Crystal & System & Theory & Remark & Change in adsorption energy from the clean surface (positive if weaker) [eV] \\
\hline
adsorbed NH$_{3}$ on Mo(110) with preadsorbed (CH$_{3}$)$_{3}$CN at 2.9 per nm² & 1.75 nm² of surface per periodic cell & optB88-vdW//rev-vdW-DF2 & the same calculation in rev-vdW-DF2 missed its lab check on clean surfaces; the clean surface's cell may differ in width & 0.28 \\
NiCp adsorbed on Al/Ni-terminated NiAl(110) precovered with 12.2 Al per nm² & 1.64 nm² cell & rev-vdW-DF2 & this method missed its lab check on clean surfaces; the clean surface's cell may differ in width; it binds differently on the clean surface & -0.89 \\
Rh(C2H4)2(acac) adsorbed on Rh(111) precovered with 15.9 Si per nm² & 1.57 nm² cell, acac: acetylacetonate & r2SCAN+rVV10//rev-vdW-DF2 & the same calculation in rev-vdW-DF2 missed its lab check on clean surfaces; it may split as it lands; the slab's lower magnetic state isn't used; it binds differently on the clean surface & 2.06 \\
atomic O adsorbed on Ru(0001) precovered with 1.9 chd per nm² & 1.59 nm² cell, chd: 1,3-cyclohexadiene & r2SCAN+rVV10//rev-vdW-DF2 & the same calculation in rev-vdW-DF2 missed its lab check on clean surfaces; the clean surface's cell may differ in width & -0.03 \\
NH$_{2}$ on Ir(111) with 1.2 preadsorbed MeCp ligands per nm² & 1.61 nm² of surface per periodic cell & optB88-vdW//rev-vdW-DF2 & the same calculation in rev-vdW-DF2 missed its lab check on clean surfaces; the clean surface's cell may differ in width & 0.16 \\